Computed values

r²SCAN run on AuAgIn3Sn [Pmm2], at 3 GPa finished: a-axis length = 4.615 Å, lattice constant b = 4.624 Å, cell parameter along the c axis = 6.529 Å, D_calc = 9.152 g/cm^3, mean NN distance = 2.825 Å, minimum first-shell distance around Ag = 2.821 Å
PBEsol run on silica [C222_1, orthorhombic], +1.5% uniaxial strain along [001] finished: mean high-frequency relative permittivity = 2.209, zero-frequency electronic refractive index (directional average) = 1.486 [observed: unstrained SiO2 (amorphous): electronic permittivity 2.25; unstrained SiO2 (amorphous, fused silica glass): refractive index 1.458 (at 589 nm)]
LDA run on TiPtSi [P-62m, hexagonal] finished: Debye temperature from elastic wave velocities = 430.3 K
r²SCAN run on RbMg4P2As [P4/mmm] finished: E_f = -0.79 eV atom⁻¹
PBEsol run on WNb2CN2 [Amm2, orthorhombic] (remark: doubtful) finished: intrinsic resistivity at 300 K = 31.3 μΩ cm
HSE12s run on VZr2S6 [P-31m, trigonal] (remark: doubtful: the run may have ended in a false, metastable or unconverged electronic or spin state) finished: mean density of states in a window of roughly ±0.4 eV centred on E_F = 0.332 states/eV per atom, electron spin polarization in an energy window around E_F = 54.81 %, highest spin moment of any atom = 1.680 μB
r²SCAN run on Cd2Zn2S3Te [R3m] finished: E_f = -0.74 eV atom⁻¹
HSE06 run on SrY2P [R-3m, rhombohedral] (remark: doubtful: it includes the strain energy of another functional's geometry) finished: E_f = -0.82 eV atom⁻¹
r²SCAN run on cuprostibite (dicopper antimonide) finished: basal-plane resistivity due to electron-phonon scattering at room temperature = 8.744 μΩ cm, phonon resistivity ρ_ph parallel to c at room temperature = 11.14 μΩ cm, λ_ep = 0.316, mean free path l_e of conduction electrons at room temperature = 12.81 nm
HSE06 run on pyrite-type GeN2 [Pa-3], at 15 GPa finished: calculated E_gap = 4.43 eV
PET-OMat-S (machine-learned potential) run on MnPtBr6 [R-3, rhombohedral] (remark: not the ground state) finished: elastic constant C44 = 18.05 GPa, Poisson's ratio ν_H in the Hill approximation = 0.272, longitudinal wave velocity of the polycrystalline aggregate = 2.952 km/s, speed of sound (shear waves, polycrystal) = 1.651 km/s, Debye temperature from elastic wave velocities = 181.4 K
vdW-DF3-opt1 run on ordered ScNbSn0.75Ge0.25 [I4mm, tetragonal] finished: calculated E_gap = 0.00 eV